With HSE06+D3, we obtain for titanium trisulfide (TiS3) (space group P21/m, No. 11) a theoretical electronic band gap of 1.06 eV. Experimentally, it has a band gap of 1.3 eV. Calculations on the (130) surface of Hf3FeN (space group Cmcm) with RPBE (remark: on (130), nearest to Fe and Hf, at a higher saddle than the lowest, with the bond at 1.16 Å) yield a DFT-RPBE transition state energy for dissociative chemisorption of N2 of -0.896 eV. With LDA, we obtain for the (21-31) CaGa5 surface (space group P6/mmm, No. 191) a vacuum work function of 4.13 eV. Calculations on the (101) ErPdGa surface (space group Pnma, No. 62) with RPBE (remark: on (101)) yield a DFT-RPBE O2 dissociation barrier starting from the gas-phase molecule of 0.00 eV. With r²SCAN+rVV10, we obtain for Cs2Sr3Cl8 (space group P-1) (no spin) a ΔEf of -2.69 eV/atom. With HSE06, we obtain for Li3CoMn2O6 (space group C2, No. 5) a theoretical minimum direct energy gap of 2.68 eV. With r2SCAN, we obtain for the (101) surface of Lu12Sb3PO28 (space group C2/m) a surface energy of 1.17 J/m2. With r2SCAN, we obtain for NaCl-type chromium monocarbide (no spin) a ΔEf of 0.28 eV/atom.